First-principles data

The Li–vacancy complex (LiZn–VZn) in B4 ZnO (charge -1, spin 1, about C1 symmetry, nucleus: Zn with 4 O at 1.95 to 1.97 Å, 1.97 Å from the atom with the most spin, the lower in isotropic coupling's size of 2 such) was studied in HSE06, where its quadrupole coupling eQVzz/h of ⁶⁷Zn equals 8.87 MHz, its field-gradient asymmetry η equals 0.29, its net spin on the atom (in its Voronoi cell) equals 0.007 electrons, its net s spin on the atom (in its PAW sphere) equals -0.005 electrons, its net p spin on the atom (in its PAW sphere) equals -0.007 electrons and its net d spin on the atom (in its PAW sphere) equals 0.018 electrons.